An O atom (bonded to 2 In and 2 Ga; 3.99 Å from the defect) at an O vacancy holding two H (charge +2; as one H on metal and a hydroxyl; the missing O was bonded to 2 In and 1 Zn; nearest metals In at 2.0 Å, In at 2.3 Å, Zn at 2.7 Å, Ga at 3.4 Å and Ga at 3.6 Å) in InGaZnO₄ with an amorphous structure was studied in LAK on r2SCAN geometries (remark: such values missed their lab check; a learned potential made the glass; the structure isn't a minimum in HSE06), where its ¹⁷O quadrupole coupling constant (C_Q) equals -1.53 MHz.